According to ωB97M-V/SMD//B3LYP-D4 with 12 explicit outer waters, the aqueous half-reaction [RuO3(OH)(H2O)]⁻ + H2O + 2 H⁺ + 2 e⁻ ⇌ [Ru(OH)5(H2O)]⁻ (remark: the method's mean absolute error on like measurements is 0.19 V) has a standard electrode potential relative to the standard hydrogen electrode (SHE) of 1.35 V.
At the scalar-relativistic ωB97M-V level, an isolated neutral Ni–Ta atom pair (collision: head-on, energy: CM frame, electronic state: lowest found) (remark: not checked against measurements) shows a minimum approach distance at an energy of 300 eV of 0.848 Å, a minimum approach distance at an energy of 1000 eV of 0.643 Å and a minimum approach distance at an energy of 3000 eV of 0.4691 Å.